First-principles data

formula & symmetry & case & theory & result \\
\hline
Ta2CrC3 & P-3m1 & - & HSE06 & density of states within about 0.4 eV of the Fermi level 0.182 states/eV per atom; spin polarisation near the Fermi level -2.59 %; largest spin moment on one atom 2.533 μB \\
TaMnRh$_{6}$ & P4/mmm & - & r²SCAN & density of states within about 0.4 eV of the Fermi level 0.889 states/eV per atom; spin polarisation near the Fermi level 13.68 %; largest spin moment on one atom 3.939 μB \\
Y$_{3}$Ag$_{2}$Al$_{7}$ & C2/m & Pb$_{\mathrm{Al}}$ (6-fold site), 1-in-21 replacement & LDA & density of states within about 0.4 eV of the Fermi level 0.352 states/eV per atom \\
Ta$_{2}$CrMn$_{3}$ & R$\bar{3}$m & Zn$_{\mathrm{Mn}}$, 16.7% Zn substitution & optPBE-vdW & density of states within about 0.4 eV of the Fermi level 1.097 states/eV per atom; spin polarisation near the Fermi level 7.62 %; net spin moment of the cell 3.017 μB; largest spin moment on one atom 1.328 μB \\
Ba$_{4}$Zn$_{3}$ & R$\bar{3}$m & - & r2SCAN+D3(BJ)-ATM+SOC & density of states within about 0.4 eV of the Fermi level 1.000 states/eV per atom \\
LaRhSb$_{2}$ & C2/m & Pd$_{\mathrm{Rh}}$, 1-in-8 replacement & PBEsol & density of states within about 0.4 eV of the Fermi level 0.715 states/eV per atom \\
diniobium carbide & Pbcn & Mo$_{\mathrm{Nb}}$, 1-in-16 replacement & r²SCAN & density of states within about 0.4 eV of the Fermi level 0.425 states/eV per atom \\
BaSrRhO$_{3}$ & C2/m & S$_{\mathrm{O}}$ (site 2 of 3), 1-in-18 replacement & r²SCAN & density of states within about 0.4 eV of the Fermi level 0.389 states/eV per atom \\
Ti$_{8}$Al$_{2}$C$_{3}$NO$_{2}$ & Cm & - & HSEsol & density of states within about 0.4 eV of the Fermi level 0.215 states/eV per atom \\
Sc$_{5}$Pd$_{2}$As & Fmmm & - & r2SCAN+SOC & density of states within about 0.4 eV of the Fermi level 0.815 states/eV per atom \\
Ti$_{6}$V$_{7}$ & R$\bar{3}$m & - & r2SCAN+D3(BJ) & density of states within about 0.4 eV of the Fermi level 1.725 states/eV per atom \\
PtNi$_{2}$Al$_{3}$ & P4/mmm & Pb$_{\mathrm{Al}}$ (14-fold site), 1-in-12 replacement & r2SCAN+SOC & density of states within about 0.4 eV of the Fermi level 0.388 states/eV per atom \\